* polar orthorhombic HfO2 (Pca2_1), F_{O}, charge 0, spin 1/2, on the O site with 3 Hf at a mean 2.10 Å, about C1 symmetry, nucleus: Hf with 7 O at 2.06 to 2.25 Å, 3.16 Å from the atom with the most spin: HSE06 (remark: hardly checked against measurements for such a metal; this charge is never the stable one; the electron may be partly the host's own; the orbital term is left out, and may be large; the isotropic part lacks core polarization) ¹⁷⁷Hf Fermi contact hyperfine interaction -6.20 MHz, axial hyperfine constant b of hafnium-177 with A∥ = a + 2b 8.10 MHz